First-principles data

Within DFT-PBEsol, ordered Cu3Se0.5S1.5 (No. 146) is found to have a polycrystalline longitudinal sound velocity of 4.420 km/s, a transverse elastic wave velocity in the polycrystal of 1.899 km/s and a Debye temperature from elastic wave velocities of 259.3 K.
SnSiP2 (Cm) was studied in r²SCAN+rVV10, where its E_mix (ref. SiP and SnP, both R3m) equals 29.39 meV/atom.
Within MACE-MPA-0 (machine-learned potential), Ga3AlAsSb3 (No. 8) (in the unit cell of Ga3AlPSb3) is found to have a lowest q = 0 optical phonon frequency ν_opt (minus sign if imaginary) of 47.09 cm^-1.
Within LC-ωPBE, Ga4PAs2Sb (No. 82) (-2% strain applied along the [110] axis) (remark: without LO-TO splitting) is found to have a top zone-centre optical mode of 388 cm^-1.
In2Ga5Sb4As3 (Cm) was studied in DFT-HSE06, where its average electron effective mass equals 0.03 mₑ.
Hf2WAu (No. 123) was studied in DFT (LDA), where its volume equals 18 Å³ per atom.
ordered In0.75Ga0.25P (No. 156) was studied in DFT-r2SCAN (remark: without LO-TO splitting), where its top zone-centre optical mode equals 362 cm^-1.
HfTiNi2Si8 (No. 10) was studied in r²SCAN+rVV10, where its volume equals 15 Å³ per atom.
Within PET-MAD-S 1.6 (machine-learned potential), Cs2GeCl4Br2 (I4/mmm) is found to have a bulk modulus K of 12 GPa.
Al4P2AsSb (No. 160) (+3% (0001) biaxial strain) was studied in PET-OMAD-S (machine-learned potential), where its volume equals 24 Å³ per atom.
Within r²SCAN+rVV10, Ca2Rh3Co2B4 (No. 69) is found to have a calculated bandgap energy of 0.0 eV.
CsRbMg2As2 (P4mm) was studied in DFT-PBEsol, where its volume equals 29 Å³ per atom.
Within DFT (LDA), Rb2OsO2F4 (No. 12) (remark: doubtful: it includes the strain energy of another functional's geometry) is found to have a formation energy of -2.2 eV per atom.
Within rVV10, LiSO3F (No. 12) (+0.75% (001) biaxial strain) is found to have a calculated bandgap energy of 5.6 eV.
Within PET-OMat-S (machine-learned potential), MgCd2ZnO4 (No. 38) is found to have a volume of 15 Å³ per atom.
Within DFT-r2SCAN, InAl2N3 (No. 156) (+1.5% strain applied along the [0001] axis) is found to have a volume of 12 Å³ per atom.
ordered InTe0.5Se0.5 (No. 8) was studied in optB88-vdW (remark: doubtful: it relaxed to a cell whose proportions differ from the given one's by over 8%; without LO-TO splitting), where its top zone-centre optical mode equals 192 cm^-1.
VRh (No. 221) was studied in DFT-HSE06 (remark: doubtful: the cell is unstable against strain in DFT), where its Voigt–Reuss–Hill shear modulus equals 84.93 GPa, its Young's modulus (Voigt–Reuss–Hill average) equals 221.2 GPa, its elastic constant C11 equals 300.2 GPa, its elastic constant C12 equals 129.7 GPa, its elastic constant C44 equals 84.72 GPa and its Poisson's ratio ν_H in the Hill approximation equals 0.302.
Ni2AgIn3 (Cmmm) was studied in DFT-r2SCAN, where its electron-phonon coupling strength λ equals 0.374 and its electron mean free path (EMFP) at 300 K equals 11.49 nm.
CdGaAsS (No. 160) was studied in rSCAN (remark: doubtful: it includes the strain energy of another functional's geometry), where its formation energy equals -0.6 eV per atom.
Within BEEF-vdW, LaFBr2 (No. 194) (remark: without LO-TO splitting) is found to have a top zone-centre optical mode of 281 cm^-1.
Within HSE03, Mo3TiC2Ge2 (No. 156) (remark: doubtful) is found to have a DOS near E_F (about ±0.2 eV) of 0.372 states/eV per atom.
Within SevenNet-l3i5 (machine-learned potential), Mg2LuAg (No. 216) is found to have a lowest q = 0 optical phonon frequency ν_opt (minus sign if imaginary) of 74.55 cm^-1.
Within DFT-HSE06, GePb2SiC3Sn (No. 1) is found to have an average electron effective mass of 0.13 mₑ.